{"formula": "the reaction RuO(PhEt)* → RuO* + PhEt* on Ru(0001)", "case": "PhEt: ethylbenzene", "xc": "RPBE//rev-vdW-DF2", "remark": "DFT didn't follow the whole path; an earlier saddle may be higher", "activation barrier from the adsorbed reactant [eV]": 1.55}